First-principles data

Crystal, Theory, Remark, Step-down hop rate per path at 25 °C [s⁻¹], Step-down hop rate per path at 100 °C [s⁻¹], Step-down hop rate per path at 250 °C [s⁻¹], Step-down hop rate per path at 400 °C [s⁻¹]
lone Co adatom at a square-microfaceted A step on Al(111), transition-state theory on RPBE with r2SCAN+rVV10's prefactor, "the same calculation in r2SCAN+rVV10 missed its lab check on barriers; the adatom is metastable, as it's lower once it enters or rearranges the surface", 0.082, 44, 58000, 3.1e+06
single Ru adatom at a B step (with a triangular microfacet) of fcc Co(111), transition-state theory on RPBE, the same calculation in r2SCAN+rVV10 missed its lab check on barriers, 0.0011, 1.3, 4000, 350000
one adsorbed Cu atom at an A-type step (square microfacet) of Cu(111) with an alternating Cu–Ru step edge, transition-state theory on r2SCAN+rVV10 with PBEsol's prefactor, this method missed its lab check on barriers; the added element's arrangement is assumed, 60000, 2e+06, 1.1e+08, 9.5e+08
a single Ta adatom at a close-packed step of W(110), transition-state theory on RPBE with r2SCAN+rVV10's prefactor, the same calculation in r2SCAN+rVV10 missed its lab check on barriers, 2e-21, 9.2e-15, 3.6e-07, 0.0058